ωB97M-V//ωB97X-D3(BJ) predicts that gaseous B(NH3) (name: ammineboron) (remark: the neutral has a lower form) has a multiplicity of the most stable spin state of 2.
rev-vdW-DF2 gives the Ti(0001) slab with a single P-for-Ti substitution at 2.2 Å depth (remark: this method missed its lab check on pure metals; magnetic, but relaxed without spin; run without spin, though it may be magnetic) a formation energy of substitutional P at the Ti site relative to PH3(g) − 3/2 H2(g) and Ti(s) of -2.21 eV and an energy change on moving the impurity to this site from an equivalent site 4.5 Å below the surface of 0.23 eV.
r2SCAN+rVV10 gives the CH4/C54-TiSi2(001) adsorption system with a bare substrate (molecular adsorption, coverage 0.64 nm⁻²) (remark: not checked against measurements; the thin slab distorts; the surface is metastable, as it has a lower form) an adsorption energy, negative when adsorption is favourable of -0.32 eV.
HSE06 (relaxed in HSE06) gives self-trapped holes (a peroxide at charge +2) in amorphous In-Ga-Zn oxide (In:Ga:Zn = 2:1:1) (remark: a learned potential made the glass; not checked against measurements, and a related check on crystals missed) a std. dev. of the (+2/0) CTL over VBM sites of 0.16 eV, a std. dev. of the (+2/+1) CTL over VBM sites of 0.28 eV, a std. dev. of the (+1/0) CTL over VBM sites of 0.12 eV, a standard deviation among valence-band-edge sites of the +2/0 charge-state transition level referenced to the valence band maximum of 0.11 eV, a standard deviation among valence-band-edge sites of the +2/+1 charge-state transition level referenced to the valence band maximum of 0.24 eV and a standard deviation among valence-band-edge sites of the +1/0 charge-state transition level referenced to the valence band maximum of 0.08 eV.
r2SCAN+rVV10 on rescaled rev-vdW-DF2 geometries gives outward C diffusion at Ru(0001) (1.7 C atoms/nm², from the lowest-energy site at a depth of 2.15–4.3 Å to the lowest-energy site within 2.15 Å below the surface) an overall barrier height excluding zero-point energy of 2.01 eV.
RPBE//rev-vdW-DF2 predicts that the TiSi(210) surface reaction CH3CHC* → CH2CHC* + H* (Si-terminated slab, cell edges b < c < a) has an activation barrier relative to the adsorbed reactant of 0.65 eV.
r2SCAN + T-matrix and Boltzmann transport predicts that a nickel interstitial defect in 4H-SiC (4H polytype, neutral charge state, directionally averaged) (remark: this method missed its lab check; rough, as it's largely extrapolated to long waves) has a kL (300 K, defect conc. 1e21 cm⁻³) of 76.1 W m-1 K-1.
PBEsol on r2SCAN+rVV10 geometries gives a shorted parallel-plate capacitor made of (0001)-oriented WZ Al0.67Sc0.33N and (001)-oriented, rhodium-terminated RhAl electrodes (thickness 8 cation layers, zigzag-chain ordering of the minority cation, RhAl in the CsCl structure strained to the film's in-plane lattice, single domain, abrupt interfaces) (remark: the same calculation in r2SCAN+rVV10 missed its lab check; the electrode is strained by up to 5.3%; includes any change in the interface's bonding) a switching-induced shift of the electron injection barrier (P away from minus toward the electrode) of 0.85 eV.
r2SCAN with half a core hole predicts that an O atom (neighbours Zn at 1.95 Å (which has 4 O), Zn at 2.00 Å (4 O), Zn at 2.03 Å (4 O), Zn at 2.10 Å (4 O)) in amorphous indium-zinc oxide (1:3 In:Zn) (no defects, quench #4, broadening = 1 eV, energy calibrated to expt. ZnO peak) (remark: such values missed their lab check; a learned potential made the glass) has an O K-edge absorption onset at a cross section of 0.25 Mb of 531.77 eV, a centroid energy of the O K-edge absorption spectrum between 528 and 548 eV of 538.53 eV, a photon energy of the 1st of 2 absorption maxima at the oxygen K edge of 534.6 eV and an O K-edge absorption peak energy (2nd of 2 peaks) of 538.0 eV.
ωB97X-D3(BJ) gives gaseous InBr3(C2H4) (name: tribromo(ethylene)indium) a Hirshfeld partial charge on indium of 0.49 e, a Hirshfeld charge on each Br atom of -0.22 e and a total Hirshfeld charge of the C2H4 fragment of 0.17 e.
r2SCAN+rVV10//rev-vdW-DF2 predicts that cyclo[CH2CH2CHCHCH]* dissociation to CpH* and H* over N/Ti-terminated TiN(100) (remark: not checked against measurements) has a reaction energy at infinite separation of the adsorbed species of 0.97 eV.
r2SCAN on HSE06 geometries predicts that lanthanum incorporated on the hafnium sublattice in m-HfO2 (charge 0, spin 1/2, about C1 symmetry, nucleus: Hf with 7 O at 2.03 to 2.22 Å, 3.12 Å from the atom with the most spin) has a net spin within the atom's Voronoi cell of -0.004 electrons.
LDA on r2SCAN+rVV10 geometries predicts that a free-standing (001) film of 6 cation layers cut from polar orthorhombic (Pca21) HfO2 (polar axis c, 1×2 cell, with 2 × (OH⁻ added on the positive face and H⁺ added on the negative face), doped with 1 La for Hf and 1 F for O per 52 Å² cell, dopants in the outermost cation layer at the polarization's negative face) (remark: not checked against measurements) has a solution energy (taking up hexagonal La2O3 and HF and giving off monoclinic HfO2 and H2O) of -2.969 eV per La.
LDA predicts that La/Nb co-doped tetragonal Hf0.5Zr0.5O2 (P42/nmc) with 12.5% La and 12.5% Nb on the cation sites (σ = 0, single SQS configuration, Hf12Zr12La4Nb4O64) (remark: not checked against measurements) has a shortest edge length of the pseudo-cubic unit cell of 5.097 Å, a middle pseudocubic lattice parameter of 5.107 Å and a pseudocubic long-axis length of 5.153 Å.
r²SCAN predicts that P impurity at the fcc Ir Σ9 (221)[1-10] symmetric tilt GB (solute concentration per unit boundary area: 1.13 nm⁻²) (remark: this method missed its lab check) has a segregation energy at the most stable site, relative to the most stable site in bulk Ir (negative = bound) of -2.12 eV.
PBE0-D3(BJ) on r2SCAN+rVV10 geometries gives the reaction Si-Si + HF → Si-F + H-Si of one molecule with one Si-Si bond in silicon-rich a-SiN:H ([H] = 13 at.%, cell composition Si52N56H16) (at a 2.34 Å bond chosen as representative, where the Si under attack is bound to 3 N and 1 Si and the departing Si to 3 N and 1 Si, the latter's back bonds at 94°, 101° and 129° to the bond) (remark: the glass is a bond-switching model; the highest of 2 saddles) a calculated gamma-point energy gap of the simulation cell at the TS geometry of 3.96 eV.
r²SCAN gives an In atom (neighbours O at 2.03, 2.11, 2.14, 2.20 and 2.22 Å; nearest metal In at 3.19 Å; 4.32 Å from the defect) at an O vacancy holding one H (charge 0; as H on metal; the missing O was bonded to 1 In, 1 Ga and 1 Zn; nearest metals Zn at 1.7 Å, In at 2.1 Å, Ga at 2.5 Å, Zn at 3.2 Å and Zn at 3.5 Å) in amorphous InGaZnO4 cooled from the melt at 270 K/ps (remark: not checked against measurements; a learned potential made the glass; this method's Ga and In couplings were 30 to 70% too small in two measured radicals; the isotropic part lacks core polarization; this form is never the stable one in HSE06) an isotropic ¹¹⁵In HFCC of 65.2 MHz, a ¹¹⁵In A-tensor principal value (smallest by absolute value) of 63.5 MHz, a ¹¹⁵In hyperfine coupling tensor principal component (intermediate in magnitude) of 63.8 MHz and a largest-magnitude eigenvalue of the In-115 hyperfine matrix of 68.4 MHz.
HSE06 on r2SCAN geometries gives a Zn atom (bonded to 5 O; 3.95 Å from the defect) at an O vacancy (charge +2; the missing O was bonded to 1 In and 2 Ga; nearest metals Ga at 2.2 Å, In at 2.6 Å, Ga at 3.0 Å, Zn at 3.4 Å and In at 3.5 Å) in a-InGaZnO (In:Ga:Zn = 1:3:2) (remark: such values missed their lab check; a learned potential made the glass; includes a lasting rearrangement of the glass) a ⁶⁷Zn NMR quadrupolar coupling parameter C_Q of -26.5 MHz.
rev-vdW-DF2 gives Si in place of one Al atom 1.1 Å below the Al-terminated Al3Ta(110) surface (remark: this method missed its lab check on pure metals) a substitution energy of Si for Al relative to bulk Si and bulk Al of 0.13 eV and an energy change on moving the impurity to this site from an equivalent site 4.0 Å below the surface of 0.01 eV.
r²SCAN gives a complex of a hydrogen interstitial defect and boron incorporated on the aluminum sublattice in AlN (charge +1, Cs symmetry, local vibrational mode: the 2nd highest of 3) a proportion of the vibrational mode's kinetic energy localised on the boron of the defect of 0.54, a kinetic energy distribution (KED) fraction for the most strongly contributing of 3 N atoms located 1.53 Å from the defect B of 0.11, a proportion of the vibrational mode's kinetic energy carried by an N neighbour 1.53 Å away from the B of the defect (2nd greatest share of 3 such neighbours) of 0.08, a proportion of the vibrational mode's kinetic energy localised on the hydrogen of the defect of 0.05, a fraction of the mode's kinetic energy on an N atom 1.53 Å from the defect's B (3rd largest fraction among 3 such atoms) of 0.03 and a vibration angle of the defect's B atom with respect to the c-axis of 45 °.
HSE gives a complex of a native nitrogen interstitial and boron incorporated on the gallium sublattice in GaN (charge 0, spin 1/2, about Cs symmetry, nucleus: Ga with 5 N at 1.98 to 2.17 Å, 2.17 Å from the atom with the most spin) (remark: the isotropic part lacks core polarization) a gallium-69 hyperfine parameter along the principal axis of weakest coupling of -20.5 MHz, a ⁶⁹Ga principal hyperfine coupling constant (second largest in magnitude) of -21.1 MHz and a ⁶⁹Ga principal hyperfine coupling constant (largest in magnitude) of -24.4 MHz.
r²SCAN predicts that monoclinic (P21/c) HfO2 with Y on 12.5% of the cation sites and Nb on 12.5% of the cation sites (stress-free, one quasi-random Hf24Y4Nb4O64 cell) (remark: not checked against measurements) has an energy relative to the polar o-phase (Pca2_1) of -39.1 meV per formula unit.
scalar-relativistic r2SCAN gives an isolated pair of neutral Ag atoms (lowest electronic state found, spin-unrestricted) a Nα − Nβ at R = 0.35 Å of 4, a Nα − Nβ at R = 0.4 Å of 6, a Nα − Nβ at R = 0.45 Å of 6, a Nα − Nβ at R = 0.5 Å of 6, a Nα − Nβ at R = 0.6 Å of 0.00 and a Nα − Nβ at R = 0.7 Å of 0.00.
HSE gives an O atom (bonded to 2 Si at 1.61 Å with an angle of 119°; 1.6 Å into the amorphous SiO2 from the interface) in a stack of SiO2/GaN(1-100) (remark: one small model of the interface) a ground-state IAO charge of O of -0.91 e.
rev-vdW-DF2 gives the H-transfer step from adsorbed SiH3I to the Mo(111) surface, SiH3I* → SiH2I* + H* (remark: this method missed its lab check; it probably has a faster way to split; only an estimate, as no saddle converged; a reactant or product has no intact minimum) an apparent activation energy relative to the gas-phase reactant of -2.22 eV.
r²SCAN gives lanthanum incorporated on the magnesium sublattice in MgO a d_min(La–O), q = +1 of 2.28 Å and a distance of the La atom from the lattice site, charge +1 of 0.01 Å.
HSE06 ΔSCF on r2SCAN geometries predicts that a complex of silicon incorporated on the zinc sublattice and lithium incorporated on the zinc sublattice in ZnO (charge +1, atom: O with 1 Si at 1.64 Å, 2 Zn at 2.06 Å and 1 Li at 2.22 Å, 1.6 Å from the defect) (remark: such values missed their lab check) has an O 1s core-level shift relative to the perfect crystal of 1.50 eV.
r2SCAN+rVV10 gives Si replacing Al at the 180° (11-20) DW in wurtzite-phase AlN (armchair-oriented inversion boundary, net defect charge +1 e, 107 Å² of interface per defect) (remark: not checked against measurements; uncorrected for its images' field, which can attract the wall) a defect–domain-wall binding energy (positive = attractive) of 0.037 eV and an absolute value of the defect energy difference between the two domains of 0.000 eV.
RPBE gives a hydrogen interstitial defect in tungstenite (WS2) (P6_3/mmc) (2H polytype, at the measured lattice, charge -1, Cs symmetry, local vibrational mode: the 3rd highest of 4, a bend or wag of H across its bond to S) a wave number within the harmonic approximation of 667 cm⁻¹.
r²SCAN predicts that wurtzite AlN alloyed with Ca and V at 16.7% and 8.33% of the cation sites, respectively (σ = 0, single SQS configuration, Al36Ca8V4N48) (remark: not checked against measurements) has a lattice constant a of 3.222 Å and a c-axis lattice parameter of 5.108 Å.
RPBE//rev-vdW-DF2 predicts that Al(C2H5)2Cp adsorbed on Al-terminated θ-CuAl2(001) (remark: the same calculation in rev-vdW-DF2 missed its lab check) has a formation energy (against Al(C2H5)2Cp(g)) of 0.55 eV and a formation energy relative to Al(s), CH4(g) and H2(g) of 10.29 eV.
r2SCAN on r2SCAN+rVV10 geometries gives a surface Si atom (bonded to 3 Si, and to N of the adsorbate; 0.3 Å below the adsorbate-free surface's top heavy atom; one of 2 alike) beside intact adsorbed Ta(NMe2)5 on Si(100)-p(2×2) (clean, buckled dimers) (adsorbate coverage of 0.85 per nm²) (remark: partly dissociated, with a bond stretched by over 18%; at best metastable, as a reacted form is lower) a ground-state Bader charge of Si of 0.49 e, a Bader charge on Si in the core-hole state, including the charge of the hole of -0.49 e and a max–min spread in initial-state Si 2p3/2 chemical shifts among like atoms of 0.22 eV.